Calculated properties

gas-phase protolysis MoOCl4 + CH3CH(CH3)OH → MoO(CH3CH(CH3)O)Cl3 + HCl | ωB97X-D3(BJ) | Mo–Cl bond distance (reacting bond, first reactant) 2.27 Å | MBO(Mo–Cl) for the reacting bond in the first reactant 1.09 | Hirshfeld charge q_Mo in reactant 1 0.82 e | length of the reacting H–O bond in the second reactant 0.96 Å | Mayer bond order (MBO) of the reactive H–O bond in the second reactant 0.98
the gas-phase ligand exchange MoCp2Cl2 + AlH3 → MoHCp2Cl + AlH2Cl | ωB97X-D3(BJ) | Mo–Cl bond distance (reacting bond, first reactant) 2.44 Å | MBO(Mo–Cl) for the reacting bond in the first reactant 0.91 | Hirshfeld charge q_Mo in reactant 1 0.50 e | length of the reacting Al–H bond in the second reactant 1.59 Å | Mayer bond order (MBO) of the reactive Al–H bond in the second reactant 0.95 | Hirshfeld charge on Al in the second reactant 0.49 e
transition state for the gas-phase ligand-exchange reaction MoO₂Cl₂ + Al(CH₃)₃ → MoO₂(CH₃)Cl + Al(CH₃)₂Cl, singlet PES | ωB97X-D3(BJ) | bond-breaking Mo···Cl distance 2.23 Å | Mayer bond order of the breaking Mo–Cl bond 1.08 | bond-breaking Al···C distance 2.00 Å | Mayer bond order of the breaking Al–C bond 0.92 | length of the forming Mo–C bond 3.15 Å | MBO(Mo···C) for the bond being formed 0.16
the product complex of the gas-phase ligand exchange MoO2Cl2 + Al(C2H5)3 → MoO2(C2H5)Cl + Al(C2H5)2Cl, singlet | ωB97X-D3(BJ) | scissile Mo–Cl bond distance 2.71 Å | Mayer bond index of the Mo-Cl bond that the reaction cleaves 0.49 | scissile Al–C bond distance 4.07 Å | Mayer bond index of the Al-C bond that the reaction cleaves 0.00 | Mo–C distance (bond formed in the reaction) 2.09 Å | Mayer bond order (MBO) of the Mo–C bond created during the reaction 1.08
insertion reaction MoOCl₃ + SiH₂ → MoO(SiH₂Cl)Cl₂ in the gas phase | ωB97X-D3(BJ) | Mo–Cl bond distance (reacting bond, first reactant) 2.24 Å | MBO(Mo–Cl) for the reacting bond in the first reactant 1.09 | Hirshfeld charge q_Mo in reactant 1 0.76 e
reactant complex for MoOCl₄(g) + Si(NH₂)(OSiH₃)₃(g) → MoO(NHSi(OSiH₃)₃)Cl₃(g) + HCl(g), singlet; second reactant: a molecular model of an amino group on oxide; surface modeled: silicon oxynitride | ωB97X-D3(BJ) | scissile Mo–Cl bond distance 2.29 Å | Mayer bond index of the Mo-Cl bond that the reaction cleaves 1.09 | scissile H–N bond distance 1.02 Å | Mayer bond index of the H-N bond that the reaction cleaves 0.91 | Mo–N distance (bond formed in the reaction) 2.44 Å | Mayer bond order (MBO) of the Mo–N bond created during the reaction 0.36
the reactant complex of the gas-phase abstraction MoO2Cl2 + CH3 → MoO2Cl + CH3Cl, doublet | ωB97X-D3(BJ) | scissile Mo–Cl bond distance 2.26 Å | Mayer bond index of the Mo-Cl bond that the reaction cleaves 0.99 | C–Cl distance (bond formed in the reaction) 3.29 Å | Mayer bond order (MBO) of the C–Cl bond created during the reaction 0.00
gas-phase reaction MoCl5 + cyclo[OSiH2OSiH2OSiH2] → Mo(OSiH2OSiH2OSiH2Cl)Cl4, second reactant: a molecular model of a siloxane ring of three Si; surface modeled: silica | ωB97X-D3(BJ) | Mo–Cl bond distance (reacting bond, first reactant) 2.28 Å | MBO(Mo–Cl) for the reacting bond in the first reactant 1.13 | Hirshfeld charge q_Mo in reactant 1 0.65 e | length of the reacting Si–O bond in the second reactant 1.64 Å | Mayer bond order (MBO) of the reactive Si–O bond in the second reactant 1.11 | Si Hirshfeld charge (reaction site, second reactant) 0.51 e
the gas-phase protolysis MoCl4 + HCOOH → Mo(HCOO)Cl3 + HCl | ωB97X-D3(BJ) | Mo–Cl bond distance (reacting bond, first reactant) 2.22 Å | MBO(Mo–Cl) for the reacting bond in the first reactant 1.12 | Hirshfeld charge q_Mo in reactant 1 0.61 e | length of the reacting H–O bond in the second reactant 0.97 Å | Mayer bond order (MBO) of the reactive H–O bond in the second reactant 0.95
gaseous MoCl2(PMe3)2⁺, quartet, cation of: dichlorobis(trimethylphosphine)molybdenum | ωB97X-D3(BJ) (remark: a ground state's spin is unsure) | distance from central Mo to ligand Cl 2.311 Å | distance from central Mo to ligand P 2.403 Å | angle Cl-Mo-Cl 159 ° | smallest ∠(Cl–Mo–P) 94 ° | largest ∠Cl–Mo–P 99 ° | angle P-Mo-P 98 °
MoCl₅···C₆H₅OH reactant complex on the gas-phase pathway to Mo(OC₆H₅)Cl₄ + HCl, doublet; second reactant: a molecular model of a phenolic hydroxyl; surface modeled: an oxidised carbon mask, or a resist | ωB97X-D3(BJ) | scissile Mo–Cl bond distance 2.29 Å | Mayer bond index of the Mo-Cl bond that the reaction cleaves 1.09 | scissile H–O bond distance 0.97 Å | Mayer bond index of the H-O bond that the reaction cleaves 0.92 | Mo–O distance (bond formed in the reaction) 2.37 Å | Mayer bond order (MBO) of the Mo–O bond created during the reaction 0.28
the transition state of the gas-phase protolysis MoCl5 + N2H4 → Mo(NH2NH)Cl4 + HCl, doublet path | ωB97X-D3(BJ) | bond-breaking Mo···Cl distance 2.63 Å | Mayer bond order of the breaking Mo–Cl bond 0.56 | bond-breaking H···N distance 1.30 Å | Mayer bond order of the breaking H–N bond 0.34 | length of the forming Mo–N bond 2.10 Å | MBO(Mo···N) for the bond being formed 1.29
product complex of the gas-phase ligand exchange MoCp2Cl2 + AlH3 → MoHCp2Cl + AlH2Cl, singlet spin state | ωB97X-D3(BJ) | scissile Mo–Cl bond distance 4.21 Å | Mayer bond index of the Mo-Cl bond that the reaction cleaves 0.00 | scissile Al–H bond distance 2.90 Å | Mayer bond index of the Al-H bond that the reaction cleaves 0.00 | Mo–H distance (bond formed in the reaction) 1.65 Å | Mayer bond order (MBO) of the Mo–H bond created during the reaction 0.82
the reactant complex of the gas-phase reaction MoCl5 + Si(OH)(NH2)3 → Mo(OSi(NH2)3)Cl4 + HCl, doublet; second reactant: a molecular model of a silanol on nitride; surface modeled: silicon nitride | ωB97X-D3(BJ) | scissile Mo–Cl bond distance 2.30 Å | Mayer bond index of the Mo-Cl bond that the reaction cleaves 1.06 | scissile H–O bond distance 0.97 Å | Mayer bond index of the H-O bond that the reaction cleaves 0.90 | Mo–O distance (bond formed in the reaction) 2.20 Å | Mayer bond order (MBO) of the Mo–O bond created during the reaction 0.33
gaseous MoCl2(NMe2)⁺, triplet, cation of: dichloro(dimethylamido)molybdenum | ωB97X-D3(BJ) | distance from central Mo to ligand Cl 2.196 Å | distance between Mo and N 1.829 Å | angle Cl-Mo-Cl 114 ° | Cl-Mo-N bond angle 123 °
transition state for the gas-phase protolysis reaction MoOCl₄ + H₂O₂ → MoO(OOH)Cl₃ + HCl, singlet PES | ωB97X-D3(BJ) | bond-breaking Mo···Cl distance 2.77 Å | Mayer bond order of the breaking Mo–Cl bond 0.51 | bond-breaking H···O distance 1.27 Å | Mayer bond order of the breaking H–O bond 0.35 | length of the forming Mo–O bond 2.06 Å | MBO(Mo···O) for the bond being formed 0.70
gaseous MoCl2(CO)2⁺, doublet, cation of: dicarbonyldichloromolybdenum | ωB97X-D3(BJ) | distance from central Mo to ligand Cl 2.181 Å | distance from central Mo to ligand C 2.059 Å | angle C-Mo-C 96 ° | smallest ∠(C–Mo–Cl) 107 ° | largest ∠C–Mo–Cl 108 ° | angle Cl-Mo-Cl 126 °
vapor-phase conversion of MoCl₅ and SiH₂Cl₂ into MoHCl₄ and SiHCl₃ by exchange of ligands | ωB97X-D3(BJ) | Mo–Cl bond distance (reacting bond, first reactant) 2.28 Å | MBO(Mo–Cl) for the reacting bond in the first reactant 1.13 | Hirshfeld charge q_Mo in reactant 1 0.65 e | length of the reacting Si–H bond in the second reactant 1.47 Å | Mayer bond order (MBO) of the reactive Si–H bond in the second reactant 0.94 | Hirshfeld charge on Si in the second reactant 0.35 e
gas-phase reaction MoCl5 + SiH(OSiH3)3 → Mo(Si(OSiH3)3)Cl4 + HCl, second reactant: a molecular model of a hydride; surface modeled: silica | ωB97X-D3(BJ) | Mo–Cl bond distance (reacting bond, first reactant) 2.28 Å | MBO(Mo–Cl) for the reacting bond in the first reactant 1.13 | Hirshfeld charge q_Mo in reactant 1 0.65 e | length of the reacting H–Si bond in the second reactant 1.47 Å | Mayer bond order (MBO) of the reactive H–Si bond in the second reactant 0.97
gaseous MoCl2(OH)⁺, triplet, cation of: dichloro(hydroxo)molybdenum | ωB97X-D3(BJ) | distance from central Mo to ligand Cl 2.172 Å | distance between Mo and O 1.763 Å | angle Cl-Mo-Cl 111 ° | smallest ∠(Cl–Mo–O) 121 ° | largest ∠Cl–Mo–O 128 °
gas-phase reaction MoOCl₃ + CH₃OH → MoO(CH₃O)Cl₂ + HCl | ωB97X-D3(BJ) | Mo–Cl bond distance (reacting bond, first reactant) 2.24 Å | MBO(Mo–Cl) for the reacting bond in the first reactant 1.09 | Hirshfeld charge q_Mo in reactant 1 0.76 e | length of the reacting H–O bond in the second reactant 0.96 Å | Mayer bond order (MBO) of the reactive H–O bond in the second reactant 0.98
vapor-phase conversion of MoCl₄ and AlI₃ into MoCl₃I and AlClI₂ by exchange of ligands | ωB97X-D3(BJ) | Mo–Cl bond distance (reacting bond, first reactant) 2.22 Å | MBO(Mo–Cl) for the reacting bond in the first reactant 1.12 | Hirshfeld charge q_Mo in reactant 1 0.61 e | length of the reacting Al–I bond in the second reactant 2.43 Å | Mayer bond order (MBO) of the reactive Al–I bond in the second reactant 1.29 | Hirshfeld charge on Al in the second reactant 0.35 e
transition state for the gas-phase ligand-exchange reaction MoOCl₄ + Zn(C₂H₅)₂ → MoO(C₂H₅)Cl₃ + Zn(C₂H₅)Cl, singlet PES | ωB97X-V | bond-breaking Mo···Cl distance 2.41 Å | Mayer bond order of the breaking Mo–Cl bond 0.86 | bond-breaking Zn···C distance 2.12 Å | Mayer bond order of the breaking Zn–C bond 0.50 | length of the forming Mo–C bond 2.55 Å | MBO(Mo···C) for the bond being formed 0.52
gas-phase reaction MoF₅ + HCl → MoClF₄ + HF | ωB97X-D3(BJ) | length of the newly formed Mo–Cl bond in the first product 2.21 Å | Mayer's bond order for the new molybdenum-chlorine bond in the first-listed product 1.17 | q_Hirshfeld(Mo) in product 1 0.98 e | length of the newly formed H–F bond in the second product 0.93 Å | Mayer bond index for the H-F bond formed in the second product 0.97
the transition state of the gas-phase reaction MoOCl4 + cyclo[OSiH2OSiH2OSiH2] → MoO(OSiH2OSiH2OSiH2Cl)Cl3, singlet path; second reactant: a molecular model of a siloxane ring of three Si; surface modeled: silica | ωB97X-D3(BJ) | bond-breaking Mo···Cl distance 2.63 Å | Mayer bond order of the breaking Mo–Cl bond 0.54 | bond-breaking Si···O distance 1.97 Å | Mayer bond order of the breaking Si–O bond 0.47 | length of the forming Mo–O bond 2.00 Å | MBO(Mo···O) for the bond being formed 0.52
vapor-phase conversion of MoOCl₃ and BH₃ into MoH(O)Cl₂ and BH₂Cl by exchange of ligands | ωB97X-D3(BJ) | Mo–Cl bond distance (reacting bond, first reactant) 2.24 Å | MBO(Mo–Cl) for the reacting bond in the first reactant 1.09 | Hirshfeld charge q_Mo in reactant 1 0.76 e | length of the reacting B–H bond in the second reactant 1.20 Å | Mayer bond order (MBO) of the reactive B–H bond in the second reactant 0.98 | Hirshfeld charge on B in the second reactant 0.18 e
the reactant complex of the gas-phase reaction MoOCl4 + HOSiH2OSiH2OH → MoO(OSiH2OSiH2OH)Cl3 + HCl, singlet; second reactant: a molecular model of a pair of neighbouring silanols; surface modeled: silica | ωB97X-D3(BJ) | scissile Mo–Cl bond distance 2.34 Å | Mayer bond index of the Mo-Cl bond that the reaction cleaves 0.96 | scissile H–O bond distance 0.97 Å | Mayer bond index of the H-O bond that the reaction cleaves 0.91 | Mo–O distance (bond formed in the reaction) 2.40 Å | Mayer bond order (MBO) of the Mo–O bond created during the reaction 0.22
gas-phase protolysis Mo(N(CH3)2)4 + HCl → Mo(N(CH3)2)3Cl + HN(CH3)2 | ωB97X-D3(BJ) | length of the newly formed Mo–Cl bond in the first product 2.31 Å | Mayer's bond order for the new molybdenum-chlorine bond in the first-listed product 0.95 | q_Hirshfeld(Mo) in product 1 0.60 e | length of the newly formed H–N bond in the second product 1.01 Å | Mayer bond index for the H-N bond formed in the second product 0.98
MoOCl₄···Si(NH₂)(OSiH₃)₃ reactant complex on the gas-phase pathway to MoO(NH₂)Cl₃ + SiCl(OSiH₃)₃, singlet; second reactant: a molecular model of an amino group on oxide; surface modeled: silicon oxynitride | ωB97X-D3(BJ) | scissile Mo–Cl bond distance 2.31 Å | Mayer bond index of the Mo-Cl bond that the reaction cleaves 0.99 | scissile Si–N bond distance 1.76 Å | Mayer bond index of the Si-N bond that the reaction cleaves 1.03 | Mo–N distance (bond formed in the reaction) 2.44 Å | Mayer bond order (MBO) of the Mo–N bond created during the reaction 0.36
product complex for the gas-phase ligand-exchange reaction MoOCl₄ + Al(C₂H₅)₃ → MoO(C₂H₅)Cl₃ + Al(C₂H₅)₂Cl, singlet spin state | ωB97X-D3(BJ) | scissile Mo–Cl bond distance 2.67 Å | Mayer bond index of the Mo-Cl bond that the reaction cleaves 0.51 | scissile Al–C bond distance 3.49 Å | Mayer bond index of the Al-C bond that the reaction cleaves 0.00 | Mo–C distance (bond formed in the reaction) 2.10 Å | Mayer bond order (MBO) of the Mo–C bond created during the reaction 1.08
the product complex of the gas-phase ligand exchange MoO2Cl2 + Al(CH3)3 → MoO2(CH3)Cl + Al(CH3)2Cl, singlet | ωB97X-D3(BJ) | scissile Mo–Cl bond distance 2.72 Å | Mayer bond index of the Mo-Cl bond that the reaction cleaves 0.48 | scissile Al–C bond distance 4.01 Å | Mayer bond index of the Al-C bond that the reaction cleaves 0.00 | Mo–C distance (bond formed in the reaction) 2.09 Å | Mayer bond order (MBO) of the Mo–C bond created during the reaction 1.13
transition state for MoCl₅ + SiH(OSiH₃)₃ → Mo(Si(OSiH₃)₃)Cl₄ + HCl in the gas phase, doublet path; second reactant: a molecular model of a hydride; surface modeled: silica | ωB97X-D3(BJ) (remark: another of the model's groups binds in the highest saddle, which may lie too low) | bond-breaking Mo···Cl distance 2.66 Å | Mayer bond order of the breaking Mo–Cl bond 0.61 | bond-breaking H···Si distance 1.82 Å | Mayer bond order of the breaking H–Si bond 0.25 | length of the forming Mo–Si bond 2.65 Å | MBO(Mo···Si) for the bond being formed 0.62